DFT results

Hf3Ti3C2N4 (space group P4mm), O substituting for N (site 3 of 4), 1 in 16 by DFT-PBEsol (remark: doubtful) → substitutional energy -1.61 eV
CdSn3Se4 (space group R-3m) by DFT-PBEsol → atomic volume 25.3 A^3/atom
scheelite-type zirconium silicate, Au-on-Zr substitution (Au_Zr), 12.5% Au by DFT-HSE06 → computed maximum gap around the Fermi energy 3.038 eV, computed E_LUMO − E_HOMO 1.437 eV, net spin magnetic moment per cell 1 μB, maximum local spin moment 0.416 μB [expt.: undoped ZrSiO4 (body-centred tetragonal, I41/amd): band gap 6.5 eV (approximate experimental value)]
rhombohedral Ca4MgTe5 (space group No. 166) by DFT-PBEsol → harmonic mean of the directional hole effective masses 0.338 mₑ